BaHfAsBi in R3m, rhombohedral
functional: WC
density of states within about 0.2 eV of the Fermi energy: 0.294 states/eV per atom
Fermi velocity averaged over the Fermi surface: 5.486 10⁵ m/s

TiZrCN in P4/mmm, tetragonal, +3% uniaxial strain along [100]
functional: r2SCAN
density of states within about 0.2 eV of the Fermi energy: 0.322 states/eV per atom
Fermi velocity averaged over the Fermi surface: 6.318 10⁵ m/s
strain energy per atom: 12.32 meV per atom
uniaxial stress (tension positive): 11.64 GPa

PtTe in R-3m, rhombohedral
functional: PBE
density of states within about 0.2 eV of the Fermi energy: 0.488 states/eV per atom
Fermi velocity averaged over the Fermi surface: 7.606 10⁵ m/s

In2MnFeO6 in R3, rhombohedral
functional: revPBE
remark: not the ground state
density of states within about 0.2 eV of the Fermi energy: 0.622 states/eV per atom
near-EF spin polarization: -70.53 %
largest on-site spin moment: 3.636 Bohr magnetons

Pb2NiN2 in I4/mmm, tetragonal
functional: r2SCAN+rVV10
density of states within about 0.2 eV of the Fermi energy: 0.669 states/eV per atom

TaMoS4 in P-6m2, hexagonal
functional: optB88-vdW
density of states within about 0.2 eV of the Fermi energy: 0.396 states/eV per atom

PdCd3 in Pm-3m, cubic, +3% uniaxial strain along [001], other dimensions held
functional: PBEsol
density of states within about 0.2 eV of the Fermi energy: 0.312 states/eV per atom
Fermi velocity averaged over the Fermi surface: 11.68 10⁵ m/s
strain energy per atom: 5.526 meV per atom
uniaxial stress (tension positive): 3.226 GPa

Fe2CoCu in P2/m, monoclinic, +3.6% biaxial strain in the (001) plane
functional: PBEsol
density of states within about 0.2 eV of the Fermi energy: 0.974 states/eV per atom
Fermi velocity averaged over the Fermi surface: 2.689 10⁵ m/s
near-EF spin polarization: -61.59 %
largest on-site spin moment: 2.607 Bohr magnetons